Computed values

- NiBNP in No. 187, on the lattice of FeBNP: LDA (remark: doubtful: it relaxed to a cell whose proportions differ from the given one's by over 8%) spin polarization near the Fermi level 10.24 %
- CoSb2Te4, sheet: GGA-PBE spin polarization near the Fermi level 65.26 %, maximum local spin moment 0.914 μ_B
- PbCo2TiO6 in No. 146: GGA-PBEsol (remark: doubtful) spin polarization near the Fermi level -30.37 %
- Mn3Co6Ga2Sn in No. 164: GGA-PBE (remark: doubtful: the average over energy may be far from the value at the Fermi level itself, and can even change the other way) spin polarization near the Fermi level 11.40 %
- WTiS3Te in No. 156: r²SCAN+rVV10 (remark: doubtful) spin polarization near the Fermi level 60.18 %
- TiCo in Pm-3m: GGA-PBE (remark: doubtful) spin polarization near the Fermi level 30.69 %
- CdCoO2 in No. 26: GGA-PBEsol spin polarization near the Fermi level -87.19 %, maximum local spin moment 2.523 μ_B
- TaVS2Se2, two-dimensional (2D) nanosheet: WC spin polarization near the Fermi level 14.05 %, maximum local spin moment 1.112 μ_B
- cubic perovskite SrVO3: LDA (remark: doubtful) spin polarization near the Fermi level 8.14 %, maximum local spin moment 0.214 μ_B
- Co2SiO4 in No. 227, -3% biaxial strain in the (001) plane: GGA-PBE spin polarization near the Fermi level -97.88 %, maximum local spin moment 2.526 μ_B, strain energy per atom 19.44 meV atom⁻¹; vs lab value: unstrained Co2SiO4 (orthorhombic, Pnma): ordered moment = 3.3 μB (for Co, 4.2 K)
- Fe2Co4SbSi in R-3m: GGA-PBE spin polarization near the Fermi level -25.44 %, maximum local spin moment 2.738 μ_B
- VSSe, sheet: RPBE spin polarization near the Fermi level -3.37 %
- WMo2ReSe8 in No. 187, +2% biaxial strain in the (0001) plane: LDA (remark: doubtful) spin polarization near the Fermi level 13.34 %
- Fe3Co4Ni2Si3 in No. 164: GGA-PBE spin polarization near the Fermi level -49.78 %, maximum local spin moment 2.762 μ_B
- CoHfF6 in No. 225: r²SCAN+rVV10 spin polarization near the Fermi level -100 %, maximum local spin moment 2.631 μ_B
- Sr2Fe2OS2F2 in No. 139, -1% uniaxial strain along [100]: GGA-PBE (remark: doubtful) spin polarization near the Fermi level -42.10 %